DFT results

Task: estimate the PBE0-D3(BJ)//ωB97X-D3(BJ) result for the SiH3⁺ + Te(SiH3) + 2e⁻ fragmentation channel of gas-phase Te(SiH3)2 under electron impact (remark: not checked against measurements).
Answer: thermochemical threshold at 0 K 10.90 eV